Simulation summary

| crystal | space group | theory | net magnetization [μB per atom] |
|---|---|---|---|
| La2Sc2CBi2 | I4/mmm | r2SCAN+rVV10 | 0.17 |
| MoAg2O5 | C2/c | r²SCAN | 0.00 |
| K2MgNpSe4 | P2/m | r2SCAN+rVV10 | 0.00 |
| MoTaCe2N6 | P21/c | r²SCAN | 0.00 |
| Sc6Bi2As | P-62m | r²SCAN | 0.00 |
| NaLi2CeCl6 | R3 | r2SCAN+U | 0.10 |
| NiFeP4 | P2/m | r²SCAN | 0.00 |
| Ga3Mn2Cr4C3 | C2/c | r²SCAN | 0.00 |